Simulation summary

hydroxylated α-cristobalite SiO$_{2}$(101) (single silanols, 4.9 OH/nm²), band of the Si-O stretch of OH bonded to Si (2 modes per cell) at the reacting site before the step Mg-O-H* + Hf(NMe2)4 → Mg-O-Hf(NMe2)3* + HNMe2 (earlier: MgCp2 binds at O-H and loses Cp as CpH, then H2O replaces the grafted group's Cp with OH, releasing CpH), cell covering 1.6 square nanometres by rev-vdW-DF2 (remark: not checked against measurements; other bonds also changed, which the equation doesn't show) → out-of-plane IR intensity per cell 150 km/mol